Computed values

Formula & Symmetry & System & Theory & Result & measured \\
\hline
strontium palladium oxide (Sr₂PdO₃) & Immm, no. 71 & Fe_Pd, 1 in every 5 substituted & DFT-PBEsol & unit cell dimension a 3.512 Å; b 3.958 Å; unit-cell parameter c 12.70 Å; doped-site bond distance d_avg, averaged over the 4 nearest neighbours 1.859 Å; volume change per atom -0.497 % & - \\
MnFe₂Al intermetallic & Immm, no. 71 & Ni_Fe, biaxially strained by +0.75% in the (100) plane ({110} in cubic notation), substituted fraction 1/16 & DFT-PBEsol & unit cell dimension a 3.950 Å; b 3.990 Å; unit-cell parameter c 5.628 Å; doped-site bond distance d_avg, averaged over the 8 nearest neighbours 2.444 Å; volume change per atom 0.149 % & - \\
hafnium zirconium nitride (Hf₃Zr₄N₇) & P1̄, no. 2 & F_N (next to 6 Zr), 1 in every 14 substituted & DFT-r2SCAN & unit cell dimension a 3.228 Å; b 7.231 Å; unit-cell parameter c 7.957 Å; doped-site bond distance d_avg, averaged over the 6 nearest neighbours 2.447 Å; volume change per atom 1.048 % & - \\
LaTiNO₂ & I2₁2₁2₁, no. 24 & - & DFT-r2SCAN & unit cell dimension a 5.615 Å; b 5.632 Å; unit-cell parameter c 7.784 Å & - \\
hafnium zirconium oxide (HfZr₃O₈) & Pmm2, no. 25 & N_O (site 6 of 6), 1 in every 16 substituted & DFT-PBE & unit cell dimension a 3.660 Å; b 7.244 Å; unit-cell parameter c 5.233 Å; doped-site bond distance d_avg, averaged over the 2 nearest neighbours 2.085 Å; volume change per atom 0.623 % & - \\
Bi₂Sb₂SeSTe₄ & - & atomically thin sheet & DFT-PBE & unit cell dimension a 4.272 Å; b 7.399 Å; z_max − z_min of the atomic positions 7.391 Å & - \\
Sr2HfZrO6 & I4/m & N substituting for O (6-fold site), 1 in 24 & DFT-PBEsol & unit cell dimension a 5.725 Å; unit-cell parameter c 8.340 Å; doped-site bond distance d_avg, averaged over the 2 nearest neighbours 2.118 Å; volume change per atom 0.488 % & - \\
AlBNP & Cm, no. 8 & - & DFT-PBEsol & unit cell dimension a 12.34 Å; b 3.070 Å; unit-cell parameter c 5.070 Å; crystal density 2.907 g cm⁻³; average nearest-neighbor distance 1.788 Å; β angle of the conventional unit cell 100.2 ° & - \\
gahnite (ZnAl₂O₄) & - & - & DFT-PBEsol & unit cell dimension a 8.098 Å; crystal density 4.587 g cm⁻³; average nearest-neighbor distance 1.922 Å; Zn–neighbour distance averaged over the 4 closest atoms 1.950 Å & a = 8.088 Å (spinel, 298 K), density 4.62 g/cm³ (gahnite, 298 K, specific gravity) \\
tantalum molybdenum selenide (TaMoSe₄) & P6̄m2, no. 187 & Bi_Se (next to 3 Ta), 1 in every 16 substituted & r²SCAN+D3(BJ) & unit cell dimension a 3.343 Å; unit-cell parameter c 13.34 Å; doped-site bond distance d_avg, averaged over the 3 nearest neighbours 3.001 Å; volume change per atom 0.915 % & - \\
PbGeC2 & P3m1 & - & DFT-PBEsol & unit cell dimension a 3.467 Å; unit-cell parameter c 11.47 Å & - \\
α-CsCl & Pm-3m & Se substituting for Cl, 1 in 16 & DFT-PBEsol & unit cell dimension a 4.079 Å; doped-site bond distance d_avg, averaged over the 8 nearest neighbours 3.587 Å; volume change per atom 1.101 % & - \\
rocksalt YSb & Fm3̄m, no. 225 & Hf_Y, 1 in every 16 substituted & DFT-PBEsol & unit cell dimension a 6.093 Å; doped-site bond distance d_avg, averaged over the 6 nearest neighbours 2.952 Å; volume change per atom -1.341 % & - \\
GeSi₃C₃Sn & P3m1, no. 156 & N_C (next to 3 Si and 1 Sn), 16.7% N-doped & DFT-r2SCAN & unit cell dimension a 3.406 Å; unit-cell parameter c 11.31 Å; doped-site bond distance d_avg, averaged over the 4 nearest neighbours 2.060 Å; volume change per atom 0.809 % & - \\
tantalum niobium oxide (TaNbO₅) & Pm, no. 6 & - & DFT-PBE & unit cell dimension a 3.867 Å; b 3.881 Å; unit-cell parameter c 6.840 Å & - \\
Pt5NiGe3Si & Amm2 & Sb substituting for Ge (7-fold site), 1 in 9 & DFT-PBEsol & unit cell dimension a 7.399 Å; b 3.478 Å; unit-cell parameter c 12.04 Å; doped-site bond distance d_avg, averaged over the 7 nearest neighbours 2.642 Å; volume change per atom 1.687 % & - \\
cubic Li₃Bi & - & S_Bi, 1 in every 8 substituted & DFT-r2SCAN & unit cell dimension a 6.651 Å; doped-site bond distance d_avg, averaged over the 8 nearest neighbours 2.722 Å; volume change per atom -2.221 % & - \\
PtSTe & P3m1, no. 156 & As_Te, 1 in every 9 substituted & PBE+D3(BJ) & unit cell dimension a 3.819 Å; unit-cell parameter c 4.723 Å; doped-site bond distance d_avg, averaged over the 3 nearest neighbours 2.518 Å; volume change per atom -1.198 % & - \\
Al2PAs & R-3m & - & DFT-PBE & unit cell dimension a 3.637 Å; unit-cell parameter c 18.27 Å; crystal density 3.806 g cm⁻³; average nearest-neighbor distance 2.568 Å; shortest nearest-neighbor distance 2.542 Å & - \\
HfMoSi & Pnma & - & DFT-PBEsol & unit cell dimension a 6.904 Å; b 3.455 Å; unit-cell parameter c 8.133 Å & - \\
Al₃PAsSb & Cm, no. 8 & Te_Sb, 1 in every 6 substituted & DFT-PBEsol & unit cell dimension a 13.47 Å; b 4.068 Å; unit-cell parameter c 5.757 Å; doped-site bond distance d_avg, averaged over the 4 nearest neighbours 2.715 Å; volume change per atom -0.386 % & - \\
magnesium zinc oxide (Mg₃Zn₂O₅) & R3̄m, no. 166 & P_O (site 3 of 3), 1 in every 20 substituted & DFT-PBEsol & unit cell dimension a 3.033 Å; unit-cell parameter c 37.35 Å; doped-site bond distance d_avg, averaged over the 6 nearest neighbours 2.317 Å; volume change per atom 4.491 % & - \\
Mo₂S₃Se & P1̄, no. 2 & Fe_Mo (next to 4 S and 2 Se), 1 in every 8 substituted & PBE+D3(BJ) & unit cell dimension a 3.175 Å; b 5.504 Å; unit-cell parameter c 12.59 Å; doped-site bond distance d_avg, averaged over the 6 nearest neighbours 2.362 Å; volume change per atom -0.673 % & - \\
TaW₃Ag intermetallic & Cm, no. 8 & - & DFT-PBEsol & unit cell dimension a 13.27 Å; b 4.552 Å; unit-cell parameter c 2.702 Å; crystal density 17.24 g cm⁻³; average nearest-neighbor distance 2.702 Å; β angle of the conventional unit cell 97.36 ° & - \\